Calculated properties

crystal & space group & system & method & remark & result \\
\hline
Bi2NiRuTi2 & I-42d, No. 122 & - & HLE17 & doubtful: the gap is so narrow that the bands may be inverted & hole conductivity effective mass (directional harmonic mean) 0.839 m_e \\
BaGa4O7 & Pmn21, No. 31 & +0.5% biaxial strain parallel to (001) & DFT-PBEsol & - & hole conductivity effective mass (directional harmonic mean) 1.528 m_e; strain energy E_s 0.052 meV atom⁻¹; direction-averaged in-plane stress σ_ip (positive for tension) 0.408 GPa \\
Hg3PbSeTe3 & Pmm2, No. 25 & - & DFT-PBEsol & doubtful: two programs disagree under PBEsol & hole conductivity effective mass (directional harmonic mean) 1.909 m_e \\
C2H12Ga2N2 & P21/c, No. 14 & under 4 GPa pressure & DFT (LDA) & doubtful & hole conductivity effective mass (directional harmonic mean) 1.613 m_e \\
N2O2S2Se & C2/c, No. 15 & - & r2SCAN+D3(BJ) & - & hole conductivity effective mass (directional harmonic mean) 1.263 m_e \\
Br2FeI2Li & C2, No. 5 & - & r2SCAN+rVV10 & doubtful & hole conductivity effective mass (directional harmonic mean) 2.953 m_e \\
Cl4Cs2F2Pb & I4/mmm, No. 139 & - & DFT-HSE06 & doubtful & hole conductivity effective mass (directional harmonic mean) 1.566 m_e \\
AlNbO6Sr2 & P4/mmm, No. 123 & - & DFT-PBEsol & doubtful & hole conductivity effective mass (directional harmonic mean) 1.219 m_e \\
H2LiNaS2 & Pm, No. 6 & - & DFT-r2SCAN & doubtful & hole conductivity effective mass (directional harmonic mean) 1.067 m_e \\
Rb3SbSeTe3 & R3m, No. 160 & - & DFT-PBEsol & - & hole conductivity effective mass (directional harmonic mean) 1.004 m_e; C11 15.35 GPa; C12 8.75 GPa; C13 8.36 GPa; C33 20.45 GPa \\
C2H8N4O3 & P21/c & at 2 GPa & HSE06+D3(BJ) & doubtful & hole conductivity effective mass (directional harmonic mean) 4.001 m_e \\
β-quartz O2Si & - & +1.6% strain applied along the [0001] axis & GLLB-SC & doubtful & hole conductivity effective mass (directional harmonic mean) 2.952 m_e \\
CO2 & Pbcn, No. 60 & - & rMS-RPBEl & doubtful & hole conductivity effective mass (directional harmonic mean) 3.869 m_e \\
ClLuSe & Pmmn, No. 59 & - & r2SCAN+D3(BJ) & doubtful & hole conductivity effective mass (directional harmonic mean) 0.628 m_e \\
Cd6S2Se5Zn & R3m, No. 160 & -1.2% biaxial strain parallel to (0001) & DFT-r2SCAN & - & hole conductivity effective mass (directional harmonic mean) 0.306 m_e; strain energy E_s 2.545 meV atom⁻¹; direction-averaged in-plane stress σ_ip (positive for tension) -1.112 GPa \\
C10H8N2S & P-1, No. 2 & under 4.5 GPa pressure & r2SCAN+D3(BJ)-ATM & - & hole conductivity effective mass (directional harmonic mean) 2.504 m_e \\